| crystal | space group | theory | result |
|---|---|---|---|
| monoclinic LiNb$_{13}$O$_{33}$ | C2/m, monoclinic | HSE | theoretical bandgap energy 3.2 eV |
| orthorhombic Cs$_3$WH$_7$ | Fmm2, orthorhombic | r2SCAN shifted to the HSE06 gap | static refractive index n(0) 1.82; high-frequency dielectric constant 3.33; index of refraction at 589 nm 1.88; long-wavelength birefringence 0.013; Δn at 589 nm 0.021; absorption threshold for vertical transitions at α = 1 μm⁻¹ 2.79 eV |
| cubic TiNb$_3$ | Fm-3m, cubic | r2SCAN with spin–orbit coupling | μ₀M_spin 0.26 T |
| orthorhombic Y$_3$Sc$_2$Mg$_3$ | Immm, orthorhombic | r²SCAN | EFG V$_{zz}$ (Sc) -0.78 ×10²¹ V/m²; asymmetry parameter of the electric field gradient at Sc 0.98; Sc quadrupolar coupling constant C$_Q$ (absolute value) 4.17 MHz; highest-frequency Sc NQR line 0.800 MHz |
| trigonal BiCrPaO$_6$ | P-31c, trigonal | HSE | theoretical min. direct gap 1.69 eV; theoretical fundamental gap including spin–orbit effects 1.54 eV |
| hexagonal BaPt$_2$Zn$_3$ | P6/mmm, hexagonal | r²SCAN | theoretical fundamental gap including spin–orbit effects 0.00 eV |
| orthorhombic K$_2$ZnO$_2$ | Ibam, orthorhombic | r²SCAN | EFG V$_{zz}$ (K) -3.32 ×10²¹ V/m²; asymmetry parameter of the electric field gradient at K 0.72; K quadrupolar coupling constant C$_Q$ (absolute value) 4.85 MHz; highest-frequency K NQR line 2.63 MHz; EFG V$_{zz}$ (Zn) -3.86 ×10²¹ V/m²; asymmetry parameter of the electric field gradient at Zn 0.62 |
| tetragonal Ca$_2$Rh$_4$AuSb$_3$ | P-4m2, tetragonal | r²SCAN | 400–700 nm absorption cross section per volume of a sphere in water in the small-particle limit 22 μm²/μm³; 700–1350 nm absorption cross section per volume of a sphere in water in the small-particle limit 6.4 μm²/μm³ |
| orthorhombic V$_6$CrGe | Amm2, orthorhombic | r²SCAN | mean ε2 over 800–2500 nm (interband only, no Drude term) 52 |
| orthorhombic LaCu$_2$Al$_5$ | Immm, orthorhombic | r²SCAN | K$_0$ 95 GPa |
| tetragonal ScFeRh$_4$Ga$_2$ | P4/mmm, tetragonal | r²SCAN | orbital-resolved DOS at E$_F$ for Sc 3d (eV⁻¹ per Sc atom) 0.083; orbital-resolved DOS at E$_F$ for Fe 3d (eV⁻¹ per Fe atom) 0.40; orbital-resolved DOS at E$_F$ for Rh 4d (eV⁻¹ per Rh atom) 0.22; orbital-resolved DOS at E$_F$ for Ga 4s (eV⁻¹ per Ga atom) 0.006; orbital-resolved DOS at E$_F$ for Ga 4p (eV⁻¹ per Ga atom) 0.10 |
| orthorhombic Sc$_2$B$_3$C$_2$ | Cmmm, orthorhombic | r²SCAN | nearest-neighbour B–C distance 1.42 Å; nearest-neighbour Sc–C distance 2.36 Å |
| rhombohedral Bi$_3$Mg$_2$Nb$_3$O$_{14}$ | R-3m, rhombohedral | HSE | theoretical bandgap energy 3.4 eV |
| monoclinic Y$_4$GeBi$_2$Se | P2/m, monoclinic | r2SCAN+rVV10 | unscreened Drude ħω_p 2.03 eV; minimum unscreened plasma energy over polarizations 1.86 eV; lowest volume plasmon energy E$_p$ 15.47 eV; fraction of incident sunlight absorbed by an opaque specimen 60 %; daylight transmittance of a 10 nm film 40 %; width of the photon-energy range with hyperbolic dispersion 0.00 eV |
| monoclinic La$_2$FeAl | Cm, monoclinic | r²SCAN | nearest-neighbour Fe–Al distance 2.47 Å; nearest-neighbour La–Fe distance 2.83 Å |
| orthorhombic SrAg$_2$AlSe$_4$ | I222, orthorhombic | r2SCAN+rVV10 | imaginary part of the interband dielectric function at 0.5 eV 10; imaginary part of the interband dielectric function at 0.75 eV 8.3; imaginary part of the interband dielectric function at 1 eV 5.2; imaginary part of the interband dielectric function at 1.25 eV 3.9; imaginary part of the interband dielectric function at 1.5 eV 2.6; imaginary part of the interband dielectric function at 2 eV 2.0 |